Relaxed structures from a DFT study of the reaction AsH2C(CH3)3(g) → AsHC(CH3)3* + H* (dissociative adsorption; AsHC(CH3)3 goes to the In atom and H to the As atom) at a threefold atom at the trench's edge and the dimer atom that it bears (bare In and bare As) on clean InAs(001)-β2(2×4)

They can include metastable forms and reference structures, such as a clean host or a free molecule. Learned potentials proposed many of the starting structures, and made any amorphous part.

A slab (As57C4H35In44), relaxed in r2SCAN+rVV10 with the first 56 atoms held:
140
Lattice="17.2042 0 0 0 17.2042 0 0 0 27.5" pbc="T T F"
H 0.987 0 6
H 3.314 0 6
H 7.615 0 6
H 9.589 0 6
H 11.916 0 6
H 16.217 0 6
H 3.314 4.301 6
H 5.288 4.301 6
H 7.615 4.301 6
H 11.916 4.301 6
H 13.89 4.301 6
H 16.217 4.301 6
H 0.987 8.602 6
H 3.314 8.602 6
H 7.615 8.602 6
H 9.589 8.602 6
H 11.916 8.602 6
H 16.217 8.602 6
H 3.314 12.903 6
H 5.288 12.903 6
H 7.615 12.903 6
H 11.916 12.903 6
H 13.89 12.903 6
H 16.217 12.903 6
As 2.15 0 6.994
As 6.452 0 6.994
As 10.753 0 6.994
As 15.054 0 6.994
As 2.15 4.301 6.994
As 6.452 4.301 6.994
As 10.753 4.301 6.994
As 15.054 4.301 6.994
As 2.15 8.602 6.994
As 6.452 8.602 6.994
As 10.753 8.602 6.994
As 15.054 8.602 6.994
As 2.15 12.903 6.994
As 6.452 12.903 6.994
As 10.753 12.903 6.994
As 15.054 12.903 6.994
In 2.15 2.15 8.514
In 6.452 2.15 8.514
In 10.753 2.15 8.514
In 15.054 2.15 8.514
In 2.15 6.452 8.514
In 6.452 6.452 8.514
In 10.753 6.452 8.514
In 15.054 6.452 8.514
In 2.15 10.753 8.514
In 6.452 10.753 8.514
In 10.753 10.753 8.514
In 15.054 10.753 8.514
In 2.15 15.054 8.514
In 6.452 15.054 8.514
In 10.753 15.054 8.514
In 15.054 15.054 8.514
As 12.897 2.109 9.97
As 4.325 2.181 10.027
As 0.048 2.257 9.966
As 8.619 2.257 10.018
As 8.619 6.343 10.018
As 4.325 6.423 10.03
As 12.897 10.721 9.967
As 4.326 10.777 10.028
As 8.619 10.848 10.019
As 0.049 10.86 9.964
As 8.621 14.947 10.022
As 4.326 15.023 10.029
As 12.969 6.442 10.14
As 17.193 6.41 10.126
As 12.972 15.048 10.139
As 17.191 15.019 10.131
In 8.696 0.002 11.35
In 8.696 8.592 11.36
In 4.384 0.001 11.46
In 16.978 0.129 11.476
In 4.388 8.6 11.47
In 16.995 8.723 11.459
In 13.328 0.077 11.561
In 13.134 4.173 11.608
In 4.439 4.301 11.637
In 13.293 8.686 11.556
In 13.161 12.785 11.602
In 4.439 12.899 11.633
In 17.139 4.23 11.704
In 8.666 4.303 11.706
In 17.141 12.833 11.702
In 8.676 12.895 11.699
As 2.095 0.009 12.84
As 6.569 -0.001 12.847
As 2.096 8.608 12.847
As 10.926 8.594 12.79
As 10.945 17.192 12.794
As 6.572 8.596 12.857
As 2.255 4.3 13.209
As 10.861 4.281 13.197
As 15.179 9.512 13.229
As 2.257 12.9 13.207
As 10.884 12.891 13.218
As 15.174 0.922 13.266
As 15.114 3.427 13.252
As 6.536 4.305 13.333
As 15.121 12.013 13.255
As 6.539 12.897 13.327
In 2.902 1.988 14.332
In 10.206 1.975 14.306
In 2.911 6.615 14.32
In 2.903 10.59 14.335
In 10.186 10.579 14.308
In 2.899 15.22 14.315
In 10.192 15.208 14.306
In 10.439 6.612 14.445
In 6.561 1.908 14.649
H 14.098 6.916 14.56
In 6.555 15.293 14.647
In 6.592 6.697 14.671
In 6.56 10.502 14.661
As 13.027 6.627 15.585
H 13.354 9.622 15.665
H 13.622 5.353 16.131
As 4.471 1.238 16.244
As 8.656 1.235 16.242
As 8.679 7.338 16.249
As 4.47 7.356 16.239
As 4.466 9.841 16.25
As 4.462 15.959 16.236
As 8.649 15.956 16.244
H 15.492 8.346 16.27
As 8.656 9.826 16.254
H 11.84 9.235 16.528
C 12.93 9.276 16.611
C 13.499 7.921 17.024
C 15.012 7.985 17.182
H 15.434 7.012 17.44
H 13.172 10.018 17.378
H 15.258 8.681 17.991
H 11.739 7.331 18.172
C 12.821 7.419 18.296
H 13.216 6.451 18.611
H 13.005 8.133 19.104

A slab (As57C4H35In44), relaxed in r2SCAN+rVV10 with the first 56 atoms held:
140
Lattice="17.2042 0 0 0 17.2042 0 0 0 27.5" pbc="T T F"
H 0.987 0 6
H 3.314 0 6
H 7.615 0 6
H 9.589 0 6
H 11.916 0 6
H 16.217 0 6
H 3.314 4.301 6
H 5.288 4.301 6
H 7.615 4.301 6
H 11.916 4.301 6
H 13.89 4.301 6
H 16.217 4.301 6
H 0.987 8.602 6
H 3.314 8.602 6
H 7.615 8.602 6
H 9.589 8.602 6
H 11.916 8.602 6
H 16.217 8.602 6
H 3.314 12.903 6
H 5.288 12.903 6
H 7.615 12.903 6
H 11.916 12.903 6
H 13.89 12.903 6
H 16.217 12.903 6
As 2.15 0 6.994
As 6.452 0 6.994
As 10.753 0 6.994
As 15.054 0 6.994
As 2.15 4.301 6.994
As 6.452 4.301 6.994
As 10.753 4.301 6.994
As 15.054 4.301 6.994
As 2.15 8.602 6.994
As 6.452 8.602 6.994
As 10.753 8.602 6.994
As 15.054 8.602 6.994
As 2.15 12.903 6.994
As 6.452 12.903 6.994
As 10.753 12.903 6.994
As 15.054 12.903 6.994
In 2.15 2.15 8.514
In 6.452 2.15 8.514
In 10.753 2.15 8.514
In 15.054 2.15 8.514
In 2.15 6.452 8.514
In 6.452 6.452 8.514
In 10.753 6.452 8.514
In 15.054 6.452 8.514
In 2.15 10.753 8.514
In 6.452 10.753 8.514
In 10.753 10.753 8.514
In 15.054 10.753 8.514
In 2.15 15.054 8.514
In 6.452 15.054 8.514
In 10.753 15.054 8.514
In 15.054 15.054 8.514
As 12.896 2.11 9.976
As 4.325 2.177 10.026
As 0.049 2.254 9.96
As 8.62 2.257 10.018
As 8.621 6.335 10.027
As 4.325 6.418 10.028
As 12.896 10.712 9.97
As 4.325 10.778 10.025
As 0.048 10.857 9.964
As 8.62 10.856 10.019
As 4.325 15.022 10.028
As 8.621 14.964 10.027
As 12.97 6.445 10.138
As 17.193 6.422 10.125
As 12.971 15.047 10.137
As 17.191 15.012 10.127
In 8.696 8.596 11.35
In 8.707 0.017 11.374
In 16.992 0.121 11.459
In 4.384 8.599 11.46
In 16.979 8.73 11.475
In 4.39 17.202 11.462
In 13.298 0.072 11.57
In 13.132 4.184 11.611
In 4.444 4.296 11.635
In 13.325 8.678 11.559
In 13.159 12.783 11.598
In 4.435 12.898 11.631
In 17.159 4.235 11.683
In 8.678 4.285 11.719
In 17.136 12.829 11.701
In 8.671 12.906 11.697
As 2.095 0.004 12.834
As 10.933 0.015 12.818
As 2.096 8.608 12.838
As 6.568 8.596 12.846
As 10.943 8.605 12.795
As 6.567 17.2 12.854
As 15.187 0.922 13.235
As 15.136 3.428 13.221
As 2.257 4.297 13.203
As 10.87 4.273 13.23
As 2.251 12.895 13.203
As 10.878 12.891 13.215
As 6.535 4.285 13.333
As 15.174 9.518 13.262
As 15.116 12.021 13.253
As 6.533 12.896 13.324
In 2.884 1.984 14.333
In 2.899 6.615 14.314
In 10.21 6.604 14.295
In 2.898 10.586 14.333
In 10.19 10.582 14.318
In 2.889 15.213 14.313
In 10.166 15.208 14.291
In 10.402 1.957 14.504
In 6.557 6.682 14.644
In 6.547 1.891 14.671
In 6.555 10.501 14.651
In 6.537 15.289 14.654
H 13.823 16.522 15.469
H 13.961 2.52 15.572
H 12.172 16.21 16.048
As 4.435 1.236 16.25
As 12.667 2.014 16.159
As 8.657 7.343 16.233
As 4.463 7.352 16.235
As 4.466 9.835 16.246
As 8.646 9.826 16.25
As 8.632 15.947 16.247
As 4.438 15.956 16.24
As 8.604 1.228 16.263
C 13.201 16.415 16.36
H 15.375 0.785 16.919
H 13.556 15.548 16.924
H 12.524 3.049 17.248
C 13.253 0.448 17.252
C 14.671 0.698 17.749
H 11.24 0.192 18.057
C 12.268 0.313 18.409
H 14.735 1.603 18.356
H 14.986 17.059 18.373
H 12.525 16.63 18.995
H 12.304 1.178 19.075

A slab (As57C4H35In44), relaxed in r2SCAN+rVV10 with the first 56 atoms held:
140
Lattice="17.2042 0 0 0 17.2042 0 0 0 27.5" pbc="T T F"
H 0.987 0 6
H 3.314 0 6
H 7.615 0 6
H 9.589 0 6
H 11.916 0 6
H 16.217 0 6
H 3.314 4.301 6
H 5.288 4.301 6
H 7.615 4.301 6
H 11.916 4.301 6
H 13.89 4.301 6
H 16.217 4.301 6
H 0.987 8.602 6
H 3.314 8.602 6
H 7.615 8.602 6
H 9.589 8.602 6
H 11.916 8.602 6
H 16.217 8.602 6
H 3.314 12.903 6
H 5.288 12.903 6
H 7.615 12.903 6
H 11.916 12.903 6
H 13.89 12.903 6
H 16.217 12.903 6
As 2.15 0 6.994
As 6.452 0 6.994
As 10.753 0 6.994
As 15.054 0 6.994
As 2.15 4.301 6.994
As 6.452 4.301 6.994
As 10.753 4.301 6.994
As 15.054 4.301 6.994
As 2.15 8.602 6.994
As 6.452 8.602 6.994
As 10.753 8.602 6.994
As 15.054 8.602 6.994
As 2.15 12.903 6.994
As 6.452 12.903 6.994
As 10.753 12.903 6.994
As 15.054 12.903 6.994
In 2.15 2.15 8.514
In 6.452 2.15 8.514
In 10.753 2.15 8.514
In 15.054 2.15 8.514
In 2.15 6.452 8.514
In 6.452 6.452 8.514
In 10.753 6.452 8.514
In 15.054 6.452 8.514
In 2.15 10.753 8.514
In 6.452 10.753 8.514
In 10.753 10.753 8.514
In 15.054 10.753 8.514
In 2.15 15.054 8.514
In 6.452 15.054 8.514
In 10.753 15.054 8.514
In 15.054 15.054 8.514
As 12.896 2.105 9.968
As 0.049 2.248 9.963
As 4.324 2.181 10.026
As 8.621 2.264 10.023
As 8.619 6.344 10.02
As 4.325 6.424 10.03
As 12.897 10.715 9.968
As 4.325 10.781 10.027
As 0.048 10.856 9.965
As 8.618 10.852 10.018
As 4.326 15.022 10.03
As 8.621 14.95 10.023
As 12.97 6.444 10.14
As 17.192 6.412 10.126
As 12.97 15.043 10.136
As 17.192 15.012 10.128
In 8.698 0.006 11.351
In 8.684 8.595 11.36
In 4.387 0.001 11.458
In 16.981 0.118 11.47
In 4.382 8.604 11.465
In 16.989 8.722 11.466
In 13.322 0.07 11.557
In 13.137 4.172 11.603
In 4.44 4.301 11.636
In 13.288 8.685 11.566
In 13.157 12.781 11.601
In 4.439 12.9 11.638
In 17.148 4.226 11.69
In 8.679 4.31 11.717
In 17.14 12.829 11.701
In 8.671 12.897 11.7
As 2.097 0.009 12.838
As 6.57 0.002 12.847
As 2.092 8.613 12.845
As 10.915 8.593 12.79
As 10.945 17.194 12.797
As 6.562 8.599 12.856
As 15.124 3.403 13.225
As 2.253 4.301 13.207
As 10.881 4.291 13.216
As 15.176 9.52 13.239
As 2.255 12.902 13.207
As 10.878 12.886 13.219
As 15.175 0.905 13.255
As 6.537 4.304 13.33
As 15.119 12.02 13.254
As 6.538 12.896 13.331
In 2.901 1.989 14.329
In 10.217 1.979 14.314
In 2.895 6.619 14.32
In 2.902 10.593 14.336
In 10.184 10.575 14.316
In 2.899 15.222 14.315
In 10.192 15.205 14.306
In 10.425 6.615 14.457
In 6.563 1.911 14.65
In 6.555 15.296 14.647
In 6.567 6.694 14.665
In 6.563 10.5 14.668
H 13.781 7.969 15.027
H 15.418 5.731 15.153
H 13.491 4.169 15.757
As 12.825 7.123 15.843
As 4.471 1.242 16.242
As 8.658 1.237 16.243
C 15.458 6.043 16.2
H 15.858 7.057 16.249
As 8.642 7.323 16.245
As 4.451 7.354 16.24
As 4.463 15.964 16.236
As 8.651 15.959 16.244
As 4.462 9.839 16.252
As 8.656 9.808 16.262
H 16.155 5.371 16.711
C 13.54 4.523 16.789
C 14.091 5.945 16.87
H 12.497 8.188 16.859
H 12.545 4.45 17.235
H 14.203 3.847 17.337
C 14.152 6.424 18.315
H 14.533 7.444 18.389
H 13.175 6.383 18.799
H 14.828 5.771 18.876
